Within DD-PBE0 on HSE06 geometries, the bismuth–vacancy pair (E center) (BiSi–VSi) in Si (charge +1, spin 1, about Cs symmetry, nucleus: Si with 3 Si at 2.34 to 2.35 Å, with the most spin, mean of 2 alike) (remark: the ground state is unsure; the isotropic part lacks core polarization) is found to have an isotropic ²⁹Si hyperfine parameter A_iso of -104 MHz and a b(²⁹Si) (A∥ = a + 2b) of -21.0 MHz.